First-principles data

[r2SCAN meta-GGA] Al2B2NP3 (P3m1): formation energy from the elements = -0.6 eV atom⁻¹
[GGA-PBEsol] Cu2GeSb2SiZr2 (P-4m2): formation energy from the elements = -0.5 eV atom⁻¹
[BEEF-vdW] HfS6SnZr (P3m1): formation energy from the elements = -1.2 eV atom⁻¹
[GGA-PBEsol] Co2Ge4HfTi (P4mm): formation energy from the elements = -0.5 eV atom⁻¹
[vdW-DF-C09] AgBr7Rb2 (I4/mmm) (remark: doubtful: it includes the strain energy of another functional's geometry): formation energy from the elements = -1.1 eV atom⁻¹
[WC] LiNbTe2 (P63/mmc): formation energy from the elements = -0.7 eV atom⁻¹
[r2SCAN meta-GGA] La5Sb6Sc (C2/m): formation energy from the elements = -1.4 eV atom⁻¹
[MS-B86bl] Ni7W (P-6m2): formation energy from the elements = 0.0 eV atom⁻¹
[r2SCAN-L] Mg2Pb2Se5Zn (Imm2): formation energy from the elements = -0.8 eV atom⁻¹
[RPA@r2SCAN] BMo2Sn (R3m): formation energy from the elements = -0.1 eV atom⁻¹
[PBEsol+D3(BJ)] Ca2ZnO3 (P-3m1): formation energy from the elements = -2.7 eV atom⁻¹
[RPA@r2SCAN] bismuth oxyfluoride (BiOF) (P3m1): formation energy from the elements = -1.6 eV atom⁻¹